Within r2SCANh, SrLiN in Pnma is found to have a net magnetization of 0.00 μB/atom.
Cu3NaO4 in Pm-3n was studied in PBE, where its net magnetization equals 0.00 μB/atom.
RbGeCl3 in Pc was studied in r2SCAN+rVV10, where its net magnetization equals 0.00 μB/atom.
Cr2BiLiO6 in R3 was studied in r2SCAN, where its net magnetization equals 0.40 μB/atom.